Computed values

When orthorhombic LiIr$_3$ (Imm2, #44) is calculated with RPBE (remark: not checked against measurements), the combined area of the spin-up and spin-down Fermi surfaces is 38.7 Å⁻², the ⟨v$_F$⟩ is 5.47 ×10⁵ m/s and the g(E$_F$), electronic density of states per atom at the Fermi level is 0.734 states/(eV atom).
When HfOsP (P-62m) is calculated with DFT-PBEsol (remark: not checked against measurements; the lattice has imaginary phonons at 295 K in one or more functionals), the combined area of the spin-up and spin-down Fermi surfaces is 19.9 Å⁻², the ⟨v$_F$⟩ is 3.31 ×10⁵ m/s and the g(E$_F$), electronic density of states per atom at the Fermi level is 0.703 states/(eV atom).